a Si dangling bond (backed by three Si) near the interface of HfO2 on Si(001), 0.7 Å into the Si from interface 2, the lower (001) face of Si against HfO2 | HSE06 hybrid DFT (remark: one site in one model) | spin-only total magnetic moment of the supercell, charge state 0 1 μB | shortest bond length of the Si atom, to Si, charge state 0 2.328 Å | partial charge of the silicon atom from intrinsic atomic orbitals, charge state 0 -0.13 e | maximum Hirshfeld spin moment on a single atom (Si), charge state 0 0.48 μB
vacant N site near the boundary between Al₂O₃ and GaN(0001), 4.1-Å depth in GaN relative to interface 1, (0001) (Ga-polar) GaN face adjoining Al₂O₃, bonded to 4 Ga atoms | HSE06 hybrid DFT (remark: one site in one model) | spin-only total magnetic moment of the supercell, charge state -1 0.00 μB | shortest Ga···Ga separation across the vacancy, charge state -1 2.65 Å
H at an interstitial site near the interface between (1-100)-oriented 4H-SiC and its SiO₂ overlayer, site in a-SiO₂ at 0.9 Å from interface no. 1, coordinated by 1 O in the +1 state and by 1 O in the -1 state | HSE06 hybrid DFT (remark: one site in one model) | spin-only total magnetic moment of the supercell, charge state +1 0.00 μB | nearest-neighbor distance of the H atom, to O, charge state +1 1.036 Å | partial charge of the hydrogen atom from intrinsic atomic orbitals, charge state +1 0.39 e
interstitial-type O defect near the boundary of non-crystalline Al₂O₃ on non-crystalline InGaZnO₄, 5.3 Å into the amorphous InGaZnO4 from interface 2, bonded to 1 Ga + 1 O + 1 Zn at charge +2, bonded to 1 Ga + 2 In at charge -2 | HSE06 hybrid DFT (remark: one site in one model) | spin-only total magnetic moment of the supercell, charge state +1 1 μB | shortest bond length of the O atom, to O, charge state +1 1.305 Å | partial charge of the oxygen atom from intrinsic atomic orbitals, charge state +1 -0.20 e | maximum Hirshfeld spin moment on a single atom (O), charge state +1 0.46 μB
interstitial-type H defect near the boundary of non-crystalline HfO₂ on non-crystalline InGa₃Zn₂O₈, 1.1 Å from interface 1 in a-InGa₃Zn₂O₈, bonded to 1 O for q = +1 and to 2 Zn for q = -1 | HSE06 hybrid DFT (remark: one site in one model) | spin-only total magnetic moment of the supercell, charge state +1 0.00 μB | nearest-neighbor distance of the H atom, to O, charge state +1 0.971 Å | partial charge of the hydrogen atom from intrinsic atomic orbitals, charge state +1 0.37 e
Pb on S's site in free-standing monolayer 2H-WS2 | HSE06 hybrid DFT (remark: such sites, shapes and spins missed their lab check) | total spin magnetization for charge state 0 2 μB | d_min(Pb–W) in charge state 0 3.06 Å | Bader partial charge on the Pb atom, cell charge 0 0.58 e | total spin magnetization for charge state -1 1 μB | d_min(Pb–W) in charge state -1 2.99 Å | Bader partial charge on the Pb atom, cell charge -1 0.41 e
an O vacancy near the interface of monoclinic HfO2(001) on amorphous SiO2, 0.6 Å into the amorphous SiO2 from interface 2, at a site bonded to 1 Hf + 1 Si | HSE06 hybrid DFT (remark: one site in one model) | spin-only total magnetic moment of the supercell, charge state +1 1 μB | minimum Si-Hf distance across the vacancy (q = +1) 3.67 Å | maximum Hirshfeld spin moment on a single atom (Si), charge state +1 0.56 μB
an O vacancy near the interface of amorphous HfO2 on monolayer WSe2, 2.0 Å into the amorphous HfO2 from interface 2, at a site bonded to 3 Hf | HSE06+D3(BJ) (remark: one site in one model; the defect moves or rebonds away from this site) | spin-only total magnetic moment of the supercell, charge state 0 0.00 μB | shortest Hf···Hf separation across the vacancy, charge state 0 3.42 Å
one NO molecule on unsupported monolayer h-BN containing a four-vacancy cluster (one N site and its three first neighbors) with substitutional O at its 6 edge sites, saddle-point configuration for penetration | RPBE-D3(0) on r2SCAN+rVV10 geometries | net spin magnetic moment μs 1 μB
vacant N site near the boundary between SiO₂ and GaN(1-100), distance from interface 2 into GaN = 6.2 Å, 4 bonds to Ga | HSE06 hybrid DFT (remark: one site in one model) | spin-only total magnetic moment of the supercell, charge state +2 1 μB | shortest Ga···Ga separation across the vacancy, charge state +2 3.46 Å | maximum Hirshfeld spin moment on a single atom (Ga), charge state +2 0.16 μB
interstitial H near the Al₂O₃/Si(001) interface, 7.9 Å into the Si from interface 2, the lower (001) face of Si against Al2O3, bonded to 2 Si at charge +1, bonded to 1 Si at charge -1 | HSE06 hybrid DFT (remark: one site in one model) | spin-only total magnetic moment of the supercell, charge state -1 0.00 μB | nearest-neighbor distance of the H atom, to Si, charge state -1 1.672 Å | partial charge of the hydrogen atom from intrinsic atomic orbitals, charge state -1 -0.23 e
vacant O site near the boundary between Al₂O₃ and Al₀.₂₅Ga₀.₇₅N(0001), amorphous Al₂O₃ on Al₀.₂₅Ga₀.₇₅N(0001) (Ga face), interface no. 1, 4.8 Å from the interface into the Al₂O₃, site with 3 Al nearest neighbours | HSE06 hybrid DFT (remark: one site in one model) | spin-only total magnetic moment of the supercell, charge state +1 1 μB | shortest Al···Al separation across the vacancy, charge state +1 2.90 Å | maximum Hirshfeld spin moment on a single atom (Al), charge state +1 0.30 μB
Si dangling bond (backed by three O) near the interface of SiO2 on Si(001) under 1.5% biaxial compression, 3.3 Å into the a-SiO₂ from interface 2 | HSE06 hybrid DFT (remark: one site in one model) | spin-only total magnetic moment of the supercell, charge state +1 0.00 μB | nearest-neighbor distance of the Si atom, to O, charge state +1 1.542 Å | partial charge of the silicon atom from intrinsic atomic orbitals, charge state +1 1.93 e
Zr_S in free-standing monolayer 1T-ZrS₂ | HSE06 hybrid DFT (remark: the same atoms are lower as another defect; such sites, shapes and spins missed their lab check) | total spin magnetization for charge state +1 1 μB | total spin magnetization for charge state -1 1 μB | total spin magnetization for charge state -2 0.0 μB
one He atom on free-standing pristine monolayer 1T-PtSe2, saddle-point configuration for penetration | r2SCAN+rVV10 (remark: bonds of the sheet break open) | net spin magnetic moment μs 0.00 μB
complex of a Zn vacancy and 2 added H near the a-Al₂O₃/a-InGaZn₄O₇ interface, 2.4 Å into the a-InGaZn₄O₇ from interface 1 | HSE06 hybrid DFT (remark: one site in one model) | spin-only total magnetic moment of the supercell, charge state 0 0.00 μB
V_O near the a-SiO₂/a-InGaZnO₄ interface, model 2, at a depth of 1.8 Å in amorphous SiO₂ from interface 2, with 1 In and 1 Si nearest neighbors | HSE06 hybrid DFT (remark: one site in one model) | spin-only total magnetic moment of the supercell, charge state 0 0.00 μB | minimum Si-In distance across the vacancy (q = 0) 2.70 Å
isolated O adatom on an unsupported GaTe monolayer | HSE06 hybrid DFT (remark: the same atoms are lower as another defect; such sites, shapes and spins missed their lab check) | total spin magnetization for charge state +1 1 μB | d_min(O–Ga) in charge state +1 1.84 Å | height of the O atom above the outermost atomic plane (q = +1) 0.18 Å | Bader partial charge on the O atom, cell charge +1 -1.24 e | total spin magnetization for charge state 0 0.0 μB | d_min(O–Ga) in charge state 0 1.84 Å
O vacancy with added 2 F near the interface of orthorhombic Hf0.5Zr0.5O2(100) on amorphous SiO2, depth into orthorhombic Hf₀.₅Zr₀.₅O₂ from interface 1: 0.3 Å | HSE06 hybrid DFT (remark: one site in one model) | spin-only total magnetic moment of the supercell, charge state 0 0.00 μB
substrate-free 1L 2H-WSe₂ with one Li adatom | HSE06 hybrid DFT (remark: such sites, shapes and spins missed their lab check) | total spin magnetization for charge state +1 0.0 μB | d_min(Li–Se) in charge state +1 2.50 Å | height of the Li atom above the outermost atomic plane (q = +1) 1.57 Å | Bader partial charge on the Li atom, cell charge +1 0.90 e | total spin magnetization for charge state 0 1 μB | d_min(Li–Se) in charge state 0 2.45 Å
C_Se in free-standing monolayer GaSe | HSE06 hybrid DFT (remark: such sites, shapes and spins missed their lab check) | total spin magnetization for charge state -2 0.0 μB | d_min(C–Ga) in charge state -2 1.93 Å | Bader partial charge on the C atom, cell charge -2 -1.44 e
O interstitial inside the layer of free-standing monolayer 2H-MoSe₂ | HSE06 hybrid DFT (remark: such sites, shapes and spins missed their lab check) | total spin magnetization for charge state +1 1 μB | d_min(O–Mo) in charge state +1 2.01 Å | Bader partial charge on the O atom, cell charge +1 -1.03 e | total spin magnetization for charge state 0 0.0 μB | d_min(O–Mo) in charge state 0 1.97 Å | Bader partial charge on the O atom, cell charge 0 -1.16 e
an O vacancy near the interface of SiO2 on Si3N4, 0.4 Å into the amorphous SiO2 from interface 1, at a site bonded to 2 Si | HSE06 hybrid DFT (remark: one site in one model; the carrier is trapped on other atoms nearby) | spin-only total magnetic moment of the supercell, charge state -1 1 μB | shortest Si···Si separation across the vacancy, charge state -1 2.37 Å | maximum Hirshfeld spin moment on a single atom (Si), charge state -1 0.47 μB
one Ar atom on defective freestanding ML h-BN (single V_B), physisorbed | RPBE-D3(0) on r2SCAN+rVV10 geometries | net spin magnetic moment μs 1 μB | size of the largest atomic moment that opposes the main one (in its PAW sphere) 0.43 μB | size of the largest atomic moment (in its PAW sphere) 0.53 μB
complex of one oxygen vacancy and one added sulfur atom near the boundary between an amorphous Al₂O₃ film and bixbyite-phase In₂O₃(001), 0.1 Å into the a-Al₂O₃ from interface 1 | HSE06 hybrid DFT (remark: one site in one model) | spin-only total magnetic moment of the supercell, charge state 0 0.00 μB | nearest-neighbor distance of the S atom, to Al, charge state 0 2.228 Å | partial charge of the sulfur atom from intrinsic atomic orbitals, charge state 0 -0.29 e
oxygen vacancy (V_O) close to the interface between amorphous HfO₂ and amorphous InGaZn₄O₇, z = 5.4 Å into a-HfO₂ (z = 0 at interface 1), bonding neighbors: 3 Hf | HSE06 hybrid DFT (remark: one site in one model) | spin-only total magnetic moment of the supercell, charge state +1 1 μB | shortest Hf···Hf separation across the vacancy, charge state +1 3.43 Å | maximum Hirshfeld spin moment on a single atom (Hf), charge state +1 0.26 μB
Si3≡C• dangling bond near the Al₂O₃/4H-SiC(0001) interface, depth 1.0 Å in the 4H-SiC, Al₂O₃ on C-face (000-1), interface 2 | HSE06 hybrid DFT (remark: one site in one model) | spin-only total magnetic moment of the supercell, charge state 0 1 μB | nearest-neighbor distance of the C atom, to Si, charge state 0 1.845 Å | partial charge of the carbon atom from intrinsic atomic orbitals, charge state 0 -0.82 e | maximum Hirshfeld spin moment on a single atom (C), charge state 0 0.58 μB
Cd_Sn in free-standing monolayer 1T-SnSe₂ | HSE06 hybrid DFT (remark: such sites, shapes and spins missed their lab check) | total spin magnetization for charge state -2 0.0 μB | d_min(Cd–Se) in charge state -2 2.82 Å | Bader partial charge on the Cd atom, cell charge -2 0.88 e
threefold-coordinated Ge atom with three Ge neighbors close to the interface of Ge(001) with nitrided GeO₂, Ge side of interface 1, d = 0.9 Å | HSE06 hybrid DFT (remark: one site in one model) | spin-only total magnetic moment of the supercell, charge state 0 1 μB | shortest bond length of the Ge atom, to Ge, charge state 0 2.424 Å | partial charge of the germanium atom from intrinsic atomic orbitals, charge state 0 0.01 e | maximum Hirshfeld spin moment on a single atom (Ge), charge state 0 0.50 μB
W adatom adsorbed above the outer Se atomic plane of free-standing monolayer Janus 2H-WSSe | HSE06 hybrid DFT (remark: the same atoms are lower as another defect; such sites, shapes and spins missed their lab check) | total spin magnetization for charge state +1 5 μB | total spin magnetization for charge state 0 6 μB | total spin magnetization for charge state -1 5 μB
a Si dangling bond (backed by two Si and one O) near the interface of Al-doped HfO2/SiO2 on Si(001), 0.5 Å into the Si from interface 4, the lower (001) face of Si against SiO2 | HSE06 hybrid DFT (remark: one site in one model) | spin-only total magnetic moment of the supercell, charge state +1 0.00 μB | nearest-neighbor distance of the Si atom, to O, charge state +1 1.604 Å | partial charge of the silicon atom from intrinsic atomic orbitals, charge state +1 0.85 e
Ti on Pt's site in free-standing monolayer 1T-PtSe2 | HSE06 hybrid DFT (remark: such sites, shapes and spins missed their lab check) | total spin magnetization for charge state -1 1 μB